DFT results

reaction of SiCl4 with CH3CH(CH3)OH to form SiCl3OCH(CH3)2 and HCl in the gas phase
functional: ωB97X-D3(BJ)
Si-Cl distance (reacting bond in the first reactant): 2.02 Å
Si-Cl Mayer bond order (reacting bond in the first reactant): 1.25
Hirshfeld charge on the Si in the first reactant: 0.34 e
H-O distance (reacting bond in the second reactant): 0.96 Å
H-O Mayer bond order (reacting bond in the second reactant): 0.98

the transition state of the gas-phase reaction SiCl(CH3)3 + SiH3OSiOSiH3 → Si(CH3)3(SiCl(OSiH3)2), singlet path; second reactant: a molecular model of a twofold Si, which is a silylene; surface modeled: silica
functional: ωB97X-D3(BJ)
Si-Cl distance (breaking bond): 2.37 Å
Si-Cl Mayer bond order (breaking bond): 0.59
Si-Si distance (forming bond): 2.58 Å
Si-Si Mayer bond order (forming bond): 0.57
Si-Cl distance (forming bond): 2.39 Å
Si-Cl Mayer bond order (forming bond): 0.55

SiCl3CH2CH3···Al(C2H5)2Cl product complex formed by gas-phase ligand exchange between SiCl4 and Al(C2H5)3, spin-zero state
functional: ωB97X-D3(BJ)
Si-Cl distance (bond that the reaction breaks): 3.76 Å
Si-Cl Mayer bond order (bond that the reaction breaks): 0.02
Al-C distance (bond that the reaction breaks): 4.47 Å
Al-C Mayer bond order (bond that the reaction breaks): 0.00
Si-C distance (bond that the reaction forms): 1.84 Å
Si-C Mayer bond order (bond that the reaction forms): 1.16

gas-phase ligand-exchange reaction SiCl4 + Si2H6 → SiHCl3 + SiH3SiH2Cl
functional: ωB97X-D3(BJ)
Si-Cl distance (reacting bond in the first reactant): 2.02 Å
Si-Cl Mayer bond order (reacting bond in the first reactant): 1.25
Hirshfeld charge on the Si in the first reactant: 0.34 e
Si-H distance (reacting bond in the second reactant): 1.49 Å
Si-H Mayer bond order (reacting bond in the second reactant): 0.95
Hirshfeld charge on the Si at the reaction site in the second reactant: 0.2 e

gaseous SiCl2I2
functional: PBE0-D3(BJ)
Si-Cl distance: 2.03 Å
Si-I distance: 2.42 Å

the transition state of the gas-phase ligand exchange RuCl4 + SiH3N(CH3)2 → Ru(N(CH3)2)Cl3 + SiH3Cl, singlet path
functional: ωB97X-V
Si-Cl distance (forming bond): 2.31 Å
Si-Cl Mayer bond order (forming bond): 0.67

gas-phase reaction SiCl(CH3)3 + cyclo[CH2SiH2CH2SiH2] → Si(CH3)3(CH2SiH2CH2SiH2Cl), second reactant: a molecular model of a carbosilane ring of two Si; surface modeled: a low-k organosilicate
functional: ωB97X-D3(BJ)
Si-Cl distance (broken bond, in the product): 4.14 Å
Si-Cl Mayer bond order (broken bond, in the product): 0.00
Si-C distance (new bond in the product): 1.88 Å
Si-C Mayer bond order (new bond in the product): 1.02
Si-Cl distance (new bond in the product): 2.07 Å
Si-Cl Mayer bond order (new bond in the product): 1.09

gaseous SiCl3(NCO)
functional: PBE0-D3(BJ)
Si-Cl distance (centre to ligand): 2.024 Å
Si-N distance (centre to ligand): 1.680 Å
intrinsic atomic orbital charge on the central Si: 1.27 e
Bader charge on the central Si: 3.05 e

the transition state of the gas-phase ligand exchange Ni(tmeda)Cl2 + SiH2Cl2 → NiH(tmeda)Cl + SiHCl3, triplet path; tmeda: tetramethylethylenediamine
functional: ωB97X-D3(BJ)
Si-Cl distance (forming bond): 2.22 Å
Si-Cl Mayer bond order (forming bond): 0.83

transition state in the aqueous cleavage of the Si-Cl bond of Si(OH)3-Cl by water (helped by HF), 3 further explicit waters, etchant at 1 mol/L, direct path with no adduct; at this point: Si-O forms, Si-Cl breaks and 2 H transfers
functional: B3LYP-D4/C-PCM
Si-Cl distance (bond to the leaving group): 2.140 Å
magnitude of the imaginary frequency: 188 cm-1
Si-O distance (forming bond): 2.318 Å
angle between the forming bond and the bond to the leaving group: 177 degrees

the transition state of the gas-phase silylation HfCl4 + Si2H6 → Hf(SiH3)Cl3 + SiH3Cl, singlet path
functional: ωB97X-D3(BJ)
Si-Cl distance (forming bond): 2.20 Å
Si-Cl Mayer bond order (forming bond): 0.82

transition state of the gas-phase silylation Ni(tmeda)Cl2 + Si2H6 → Ni(tmeda)(SiH3)Cl + SiH3Cl, triplet path; tmeda: tetramethylethylenediamine
functional: ωB97X-D3(BJ)
Si-Cl distance (forming bond): 2.25 Å
Si-Cl Mayer bond order (forming bond): 0.75

formation of SiCl3SiClF2 from SiCl4 and SiF2 via gas-phase insertion
functional: ωB97X-D3(BJ)
Si-Cl distance (broken bond, in the product): 3.56 Å
Si-Cl Mayer bond order (broken bond, in the product): 0.03
Si-Si distance (new bond in the product): 2.31 Å
Si-Si Mayer bond order (new bond in the product): 0.90
Si-Cl distance (new bond in the product): 2.02 Å
Si-Cl Mayer bond order (new bond in the product): 1.24

first transition state in the aqueous cleavage of the Si-Cl bond of SiCl(OH)2-Cl by acid hydrolysis with H3O⁺, 3 further explicit waters, etchant at 1 mol/L, associative path; at this point: Si-O forms
functional: B3LYP-D4/C-PCM
Si-Cl distance (bond to the leaving group): 2.072 Å
magnitude of the imaginary frequency: 162 cm-1
Si-O distance (forming bond): 2.291 Å
angle between the forming bond and the bond to the leaving group: 83 degrees

the gas-phase ligand exchange SiCl4 + Zn(C2H5)2 → SiCl3CH2CH3 + Zn(C2H5)Cl
functional: ωB97X-D3(BJ)
Si-Cl distance (reacting bond in the first reactant): 2.02 Å
Si-Cl Mayer bond order (reacting bond in the first reactant): 1.25
Hirshfeld charge on the Si in the first reactant: 0.34 e
Zn-C distance (reacting bond in the second reactant): 1.96 Å
Zn-C Mayer bond order (reacting bond in the second reactant): 0.97
Hirshfeld charge on the Zn in the second reactant: 0.48 e

transition structure for formation of BHCl2 and SiH3Cl via gas-phase ligand exchange of BCl3 with SiH4, along the singlet reaction coordinate
functional: ωB97X-D3(BJ)
Si-Cl distance (forming bond): 2.40 Å
Si-Cl Mayer bond order (forming bond): 0.54

saddle point for gas-phase formation of CH3Si(CH3)2SiH2Cl from SiCl(CH3)3 and SiH2 by insertion, along the singlet reaction coordinate
functional: ωB97X-D3(BJ)
Si-Cl distance (breaking bond): 2.33 Å
Si-Cl Mayer bond order (breaking bond): 0.62
Si-Si distance (forming bond): 2.65 Å
Si-Si Mayer bond order (forming bond): 0.51
Si-Cl distance (forming bond): 2.29 Å
Si-Cl Mayer bond order (forming bond): 0.66

gas-phase reaction SiCl3(CH2CH2CH3) + SiH(OSiH3)3 → SiHCl2(CH2CH2CH3) + SiCl(OSiH3)3, second reactant: a molecular model of a hydride; surface modeled: silica
functional: ωB97X-D3(BJ)
Si-Cl distance (reacting bond in the first reactant): 2.04 Å
Si-Cl Mayer bond order (reacting bond in the first reactant): 1.20
Hirshfeld charge on the Si in the first reactant: 0.36 e
Si-H distance (reacting bond in the second reactant): 1.47 Å
Si-H Mayer bond order (reacting bond in the second reactant): 0.97
Hirshfeld charge on the Si at the reaction site in the second reactant: 0.56 e

intermediate in the aqueous cleavage of the Si-Cl bond of SiH3-Cl by water, 3 further explicit waters, in pure water, associative path; at this point: adduct
functional: B3LYP-D4/C-PCM
Si-Cl distance (bond to the leaving group): 2.343 Å
Si-O distance (new bond): 1.943 Å
angle between the new bond and the bond to the leaving group: 177 degrees

gaseous SiCl3(NEtMe)⁺, doublet, cation of: trichloro(ethylmethylamino)silane
functional: ωB97X-D3(BJ)
Si-Cl distance (center to ligand): 1.994 Å
Si-N distance: 1.828 Å
smallest Cl-Si-Cl angle: 113 degrees
largest Cl-Si-Cl angle: 114 degrees
smallest Cl-Si-N angle: 103 degrees
largest Cl-Si-N angle: 107 degrees

gaseous SiCl2⁺, doublet, cation of: silicon dichloride
functional: ωB97X-D3(BJ)
Si-Cl distance (center to ligand): 1.959 Å
Cl-Si-Cl angle: 122 degrees

the gas-phase reaction Si(CH3)2(N(CH3)2)2 + SiCl(OSiH3)3 → SiCl(CH3)2(N(CH3)2) + Si(OSiH3)3(N(CH3)2), second reactant: a molecular model of a chloride; surface modeled: silica
functional: ωB97X-D3(BJ)
Si-Cl distance (new bond in the first product): 2.09 Å
Si-Cl Mayer bond order (new bond in the first product): 1.10
Hirshfeld charge on the Si in the first product: 0.40 e
Si-N distance (new bond in the second product): 1.69 Å
Si-N Mayer bond order (new bond in the second product): 1.21
Hirshfeld charge on the Si at the reaction site in the second product: 0.57 e

intermediate in the aqueous cleavage of the Si-Cl bond of Si(SiH3)3-Cl (a cluster model of silicon after a halogen's etch) by F⁻, 1 further explicit water, etchant at 1 mol/L, associative path; at this point: adduct
functional: B3LYP-D4/C-PCM
Si-Cl distance (bond to the leaving group): 2.727 Å
Si-F distance (new bond): 1.723 Å
angle between the new bond and the bond to the leaving group: 180 degrees

gas-phase reaction Si(CH3)3(NHSi(CH3)3) + SiCl(OSiH3)3 → SiCl(CH3)3 + Si(CH3)3(NHSi(OSiH3)3), second reactant: a molecular model of a chloride; surface modeled: silica
functional: ωB97X-D3(BJ)
Si-Cl distance (new bond in the first product): 2.08 Å
Si-Cl Mayer bond order (new bond in the first product): 1.09
Hirshfeld charge on the Si in the first product: 0.39 e
Si-N distance (new bond in the second product): 1.69 Å
Si-N Mayer bond order (new bond in the second product): 1.25
Hirshfeld charge on the Si at the reaction site in the second product: 0.58 e

the transition state of the gas-phase insertion SiCl(CH3)3 + SiCl2 → CH3Si(CH3)2SiCl3, singlet path
functional: ωB97X-D3(BJ)
Si-Cl distance (breaking bond): 2.41 Å
Si-Cl Mayer bond order (breaking bond): 0.54
Si-Si distance (forming bond): 2.60 Å
Si-Si Mayer bond order (forming bond): 0.55
Si-Cl distance (forming bond): 2.27 Å
Si-Cl Mayer bond order (forming bond): 0.72

pre-reaction adduct for gas-phase formation of Hf(CH3O)Cl3 and SiCl(OSiH3)3 from HfCl4 and Si(OCH3)(OSiH3)3, singlet; second reactant: a molecular model of a methoxy group; surface modeled: silica
functional: ωB97X-D3(BJ)
Si-Cl distance (bond that the reaction forms): 3.50 Å
Si-Cl Mayer bond order (bond that the reaction forms): 0.03

first transition state in the aqueous cleavage of the Si-Cl bond of SiCl3-Cl by water (helped by HF), 3 further explicit waters, etchant at 1 mol/L, associative path; at this point: Si-F forms and H transfer
functional: B3LYP-D4/C-PCM
Si-Cl distance (bond to the leaving group): 2.050 Å
magnitude of the imaginary frequency: 154 cm-1
Si-F distance (forming bond): 2.467 Å
angle between the forming bond and the bond to the leaving group: 79 degrees

the transition state of the gas-phase ligand exchange MoOCl4 + SiH3N(CH3)2 → MoO(N(CH3)2)Cl3 + SiH3Cl, singlet path
functional: ωB97X-D3(BJ)
Si-Cl distance (forming bond): 2.27 Å
Si-Cl Mayer bond order (forming bond): 0.72

the transition state of the gas-phase reaction SiCl3(CH2CH2CH3) + cyclo[OSiH2OSiH2] → SiCl2(CH2CH2CH3)(OSiH2OSiH2Cl), singlet path; second reactant: a molecular model of a siloxane ring of two Si; surface modeled: silica
functional: ωB97X-D3(BJ)
Si-Cl distance (forming bond): 3.19 Å
Si-Cl Mayer bond order (forming bond): 0.08

product complex of the gas-phase reaction SiCl3(CH2CH2CH3) + Si(OH)3(Si(OH)3) → Si(OH)3(SiCl2(CH2CH2CH3)) + SiCl(OH)3, singlet; second reactant: a molecular model of an oxygen vacancy, which is an Si-Si bond; surface modeled: silica
functional: ωB97X-D3(BJ)
Si-Cl distance (bond that the reaction breaks): 4.40 Å
Si-Cl Mayer bond order (bond that the reaction breaks): 0.00
Si-Si distance (bond that the reaction breaks): 4.12 Å
Si-Si Mayer bond order (bond that the reaction breaks): 0.00
Si-Si distance (bond that the reaction forms): 2.33 Å
Si-Si Mayer bond order (bond that the reaction forms): 0.88

transition state of the gas-phase oxidative addition IrCp(CO) + SiH2Cl2 → Ir(SiH2Cl)CpCl(CO), via the spin-triplet route
functional: ωB97X-D3(BJ)
Si-Cl distance (breaking bond): 2.77 Å
Si-Cl Mayer bond order (breaking bond): 0.27
Ir-Si distance (forming bond): 2.34 Å
Ir-Si Mayer bond order (forming bond): 0.85
Ir-Cl distance (forming bond): 2.70 Å
Ir-Cl Mayer bond order (forming bond): 0.48

transition structure for formation of TiHCl3 and SiCl(CH3)3 via gas-phase ligand exchange of TiCl4 with SiH(CH3)3, along the singlet reaction coordinate
functional: ωB97X-D3(BJ)
Si-Cl distance (forming bond): 2.44 Å
Si-Cl Mayer bond order (forming bond): 0.49